First-principles data

Compound & System & Method & Remark & Work function of the uncoated surface [eV] \\
\hline
bare Ir(111) & ordered monolayer of the alkyne C20H38 (R-C≡CH → RCC* + ½ H2, R = octadecyl), 3.93 molecules per nm², 1 per cell & r2SCAN+rVV10 on rev-vdW-DF2 geometries & not checked against measurements & 5.63 \\